Calculated properties

Calculations on Sn substituting for Cu at the (211) twin boundary in θ-CuAl2 (substituting for Cu 0.7 Å from the boundary plane, one solute atom per 0.74 nm²) with r2SCAN (remark: not checked against measurements; a lower, rearranged form isn't counted) yield a solute segregation energy, referenced to a substitutional site in bulk CuAl2 (negative values favour segregation) of -0.38 eV.